| compound | symmetry | system | functional | remark | result |
|---|---|---|---|---|---|
| ordered BaZr0.5Ti0.5O3 | P4/mmm, No. 123 | +1.5% biaxial strain in (001), no Poisson relaxation | PBE | doubtful | m_h* (harmonic average over directions) 1.366 m_e |
| ordered W0.75Mo0.25S1.5Te0.5 | Pm, No. 6 | - | PBE+D3(BJ) | - | m_h* (harmonic average over directions) 0.842 m_e; VRH shear modulus G 42.32 GPa; E_VRH 102.0 GPa; Hill-averaged Poisson ratio 0.205 |
| CdV2O6 | C2/m, No. 12 | - | SCAN | doubtful | m_h* (harmonic average over directions) 3.760 m_e |
| PbZnS2 | Cm, No. 8 | - | PBEsol | - | m_h* (harmonic average over directions) 0.432 m_e |
| Li2CaSiO4 | I-42m, No. 121 | - | SCAN | - | m_h* (harmonic average over directions) 2.181 m_e |
| ZrSi5C6 | P31m | - | WC | - | m_h* (harmonic average over directions) 1.091 m_e |
| YLuTaNbO8 | P2, No. 3 | - | r2SCAN | - | m_h* (harmonic average over directions) 1.793 m_e |
| InCrO3 | R3c | - | PBE | doubtful | m_h* (harmonic average over directions) 3.523 m_e |
| hexagonal K3Sb | - | - | r2SCAN | doubtful | m_h* (harmonic average over directions) 1.499 m_e |
| MgO | Fm-3m, No. 225 | - | PBE+D3 | - | m_h* (harmonic average over directions) 0.880 m_e |
| PbTiO2Se | P4mm, No. 99 | - | AM05 | - | m_h* (harmonic average over directions) 0.561 m_e |
| Li2HCl | P4/mbm, No. 127 | - | WC | - | m_h* (harmonic average over directions) 0.712 m_e |
| Al4Sb3Bi | Pmm2 | - | LDA | - | m_h* (harmonic average over directions) 0.154 m_e |
| Al6WO12 | R-3 | - | PBEsol | doubtful | m_h* (harmonic average over directions) 0.988 m_e |
| AlB3N4 | C2/m, No. 12 | biaxially strained by +1% in the (001) plane | rVV10 | - | m_h* (harmonic average over directions) 1.993 m_e; strain energy per atom 2.809 meV per atom; average in-plane stress (tensile positive) 4.393 GPa |
| ordered LiGa0.5Al0.5O2 | C2/m, No. 12 | biaxially strained by -3% in the (010) plane | PBE | - | m_h* (harmonic average over directions) 1.633 m_e |